Compound  System  Functional  Remark  Arrhenius activation energy for molecular desorption (250 °C) [eV]  log10 of the molecular desorption rate constant in s⁻¹ at 150 °C  log10 of the molecular desorption rate constant in s⁻¹ at 250 °C
amorphous SiO2 surface with an OH density of 4.1 nm⁻²  (2,4-dimethylpentadienyl)(ethylcyclopentadienyl)ruthenium adsorbed on a full inhibitor layer of acetic acid (bound by AcOH + OH* → C2H3O2* + H2O; 3.4 per nm²), 1.45 nm² of surface per supercell  transition-state theory on HSE06-D3(BJ)//r2SCAN+rVV10  not checked against measurements; crowded by its periodic images; one patch of a glass that a learned potential made; the slab has a lower form; with estimated vibrations  0.68  10.7  12.3